Calculated properties

Measurements on Ga2O3 (monoclinic, C2/m) find a band gap of 4.9 eV. At the dielectric-dependent hybrid r²SCAN level, Ga<sub>2</sub>O<sub>3</sub> (space group #12) shows a calculated band gap with spin-orbit coupling of 5.51 eV.

Measurements on BrCu (F-43m) find a band gap of 3.08 eV (γ, cubic, direct, at low temperature). At the HSE level, BrCu (space group #216) shows a calculated band gap with spin-orbit coupling of 2.19 eV.

Experimentally, CdTe (F-43m) has a band gap of 1.44 eV (298 K). At the r²SCAN+rVV10 level, CdTe (space group #216) shows a calculated band gap with spin-orbit coupling of 0.91 eV.

According to HSE, MoS<sub>2</sub> (space group #194) has a calculated band gap with spin-orbit coupling of 1.45 eV.

When InSb (F-43m) is measured, the band gap is 0.18 eV (cubic, 300 K). According to dielectric-dependent hybrid r²SCAN, InSb (space group #216) has a calculated band gap with spin-orbit coupling of 0.09 eV.

When AlSb (F-43m) is measured, the band gap is 1.58 eV (zincblende, 300 K). According to dielectric-dependent hybrid r²SCAN, AlSb (space group #216) has a calculated band gap with spin-orbit coupling of 1.70 eV.

Measurements on Se2W (layer-type, P63/mmc) find a band gap of 1.2 eV. According to dielectric-dependent hybrid r²SCAN, Se<sub>2</sub>W (space group #194) has a calculated band gap with spin-orbit coupling of 1.36 eV.

When CdS (F-43m) is measured, the band gap is 2.53 eV (zincblende). According to HSE, CdS (space group #216) has a calculated band gap with spin-orbit coupling of 2.11 eV.